r2SCAN+rVV10 gives tetragonal (P42/nmc) HfO<sub>2</sub> doped with 6.25 at.% Si (cation basis) (clamped to the polar phase's (111) plane at 0% biaxial strain, in its own lowest orientation, one quasi-random Hf30Si2O64 cell) (remark: the tetragonal cell is distorted, and is tetragonal only on average) a Bader charge of Si (average) of 3.31 e, a Bader charge of Hf (average) of 2.74 e and a Bader charge of O (average) of -1.39 e.